- Pb2Ge3C (Imm2): r2SCAN E_f 0.52 eV atom⁻¹
- MgNiP (No. 187): RPA@r2SCAN E_f -0.55 eV atom⁻¹
- Co₅MnP (No. 123): PET-OMat-S (machine-learned potential) E_f -0.14 eV atom⁻¹
- Hg4MgS4Te (Imm2): BEEF-vdW E_f -0.32 eV atom⁻¹
- Al₃C₄Si₂Ti₃ (No. 164): PET-OMat-S (machine-learned potential) E_f -0.30 eV atom⁻¹
- Ti2NSb (R3m): MACE-MPA-0 (machine-learned potential) E_f -1.06 eV atom⁻¹
- CaCuGa₂Ni (No. 119): PBEsol E_f -0.36 eV atom⁻¹
- ordered ZnS₀.₆Se₀.₂Te₀.₂ (No. 160): r2SCAN+rVV10 (remark: doubtful: it includes the strain energy of another functional's geometry) E_f -0.84 eV atom⁻¹
- Hg₂MgTe₆Zn₃ (No. 156): PBEsol E_f -0.36 eV atom⁻¹
- CuV₄Zn (No. 123): rSCAN (remark: doubtful: it includes the strain energy of another functional's geometry) E_f 0.00 eV atom⁻¹
- MgZn2Cd4O7 (Imm2): MACE-MPA-0 (machine-learned potential) E_f -1.48 eV atom⁻¹
- Ag₃Ni (No. 47): PBEsol E_f 0.17 eV atom⁻¹
- ordered BeSn₀.₅Ge₀.₅PAs (No. 5): optPBE-vdW E_f -0.23 eV atom⁻¹
- BaCd₂ (No. 191): HSE06 (remark: doubtful: it relaxed to a cell whose proportions differ from the given one's by over 8%) E_f -0.33 eV atom⁻¹
- ordered ZnS₀.₂₅Te₀.₇₅ (No. 12): PET-OMat-S (machine-learned potential) E_f -0.23 eV atom⁻¹
- Ca₄Ga₂Ni₃Pt (No. 8): PBEsol E_f -0.50 eV atom⁻¹
- BaMg₂Zn (No. 160): MACE-MPA-0 (machine-learned potential) E_f -0.07 eV atom⁻¹
- AuO₂Sr (No. 12): MACE-MPA-0+D3(BJ) (machine-learned potential) E_f -1.69 eV atom⁻¹
- PtCl3I (C2/m): r2SCAN+D3(BJ) E_f -0.61 eV atom⁻¹
- Cl₄K₂Te (No. 139): LDA E_f -1.51 eV atom⁻¹
- ordered Zn₀.₂₅Cd₀.₇₅Te (No. 25): r2SCAN E_f -0.56 eV atom⁻¹
- Ga2SiO5 (Cmcm): r2SCAN+D3(BJ) (remark: doubtful: it includes the strain energy of another functional's geometry) E_f -2.35 eV atom⁻¹
- AsLuTe (No. 129): BEEF-vdW E_f -0.99 eV atom⁻¹
- Al₂K₂Po₃Te (No. 42): HSE06 E_f -0.77 eV atom⁻¹
- Ba4Mg2PtAuSn4 (Imm2): r2SCAN+SOC E_f -0.69 eV atom⁻¹
- AgMgAsS4 (I-4): PBEsol E_f -0.43 eV atom⁻¹
- Ir2PdGa3 (P4/mmm): r2SCAN+SOC E_f -0.47 eV atom⁻¹
- AgCuHgSiTe₄ (No. 82): revTPSS (remark: doubtful: it includes the strain energy of another functional's geometry) E_f -0.02 eV atom⁻¹
- KTlSn2Br6 (R3): vdW-DF-cx (remark: doubtful: it relaxed to a cell whose proportions differ from the given one's by over 8%) E_f -1.31 eV atom⁻¹
- Cu₇In (No. 225): PBEsol E_f 0.04 eV atom⁻¹
- MgFePt2 (P4/mmm): revTPSS E_f -0.47 eV atom⁻¹
- AuCdCuGeTe₄ (No. 82): r2SCAN E_f -0.19 eV atom⁻¹